- first transition state in the aqueous oxidation of the Si-C bond of Si(OH)2F-CH3 (a cluster model of a low-k organosilicate) by peracetic acid, 3 further explicit waters, etchant at 1 mol/L, multistep oxidation; at this point: Si-O forms and H transfer: ωB97M-V/SMD//B3LYP-D4 Si–C(leaving group) Wiberg bond index 0.79, net atomic charge of the silicon centre from intrinsic atomic orbitals 1.84 e, intrinsic atomic orbital (IAO) charge of the departing carbon -0.94 e, Si-O Wiberg bond order (forming bond) 0.27
- second transition state in the aqueous cleavage of the Si-C bond of Si(OH)3-CF3 (a cluster model of a low-k film, as made or after a plasma) by acid hydrolysis with H3O⁺, 3 further explicit waters, etchant at 1 mol/L, associative path; at this point: Si-C breaks and 2 H transfers: ωB97M-V/SMD//B3LYP-D4 Si–C(leaving group) Wiberg bond index 0.15, net atomic charge of the silicon centre from intrinsic atomic orbitals 1.92 e, intrinsic atomic orbital (IAO) charge of the departing carbon 0.36 e